Y2Sc4As3Te3 [P-1] by WC (remark: doubtful: it includes the strain energy of another functional's geometry) → heat of formation -1.46 eV/atom
TaNb3Ni2Si4 [Cm] by r2SCAN+rVV10 → heat of formation -0.76 eV/atom
hexagonal Pd6HfGe4 [P-6m2] by DFT (PBEsol) → heat of formation -0.58 eV/atom
PdPtAg2O4 [P2/m] by MACE-MPA-0 (machine-learned potential) → heat of formation -0.44 eV/atom
orthorhombic V3AsN [Cmcm] by r2SCAN+D3(BJ)-ATM → heat of formation -0.88 eV/atom
Hf3Zr3GaSb2 [P-62m] by vdW-DF2 → heat of formation -0.39 eV/atom
orthorhombic ZnHf2O5 [Cmcm] by DFT (PBEsol) → heat of formation -3.05 eV/atom
BaPb3Ca4Te8 [I4/mmm] by HSE06 hybrid DFT → heat of formation -1.32 eV/atom
AlAs by SCAN (remark: doubtful: it includes the strain energy of another functional's geometry) → heat of formation -0.61 eV/atom; vs experimental value: formation enthalpy = -27.8 kcal/mol (298 K)
monoclinic KIBr [C2/m] by r2SCAN meta-GGA → heat of formation -1.39 eV/atom
rhombohedral MnFe2Ni2 [R-3m] by DFT-LDA (remark: doubtful: it includes the strain energy of another functional's geometry) → heat of formation 0.28 eV/atom
MgGdAg [P-62m] by BEEF-vdW (remark: not the ground state; doubtful: it includes the strain energy of another functional's geometry) → heat of formation -0.23 eV/atom